Calculated properties

Formula & Symmetry & Method & Result \\
\hline
cubic InMn₄BaO₇ & F-43m & r²SCAN & ρ 5.286 g/cm^3; mean nearest-neighbour distance 2.087 angstrom; a-axis lattice constant 9.019 angstrom; mean Mn-site bond distance (CN = 4) 1.977 angstrom \\
hexagonal InBaP & P6₃/mmc & LDA & atomic volume 27.8 Å³ per atom \\